Computed values

With optB88-vdW//rev-vdW-DF2, we obtain for the reaction Ir(CO)* → Ir* + CO* on Si-terminated IrSi(011) (axes b < a < c) (remark: this method puts whole depositions too far uphill) a reaction energy (each species adsorbed separately) of 0.94 eV.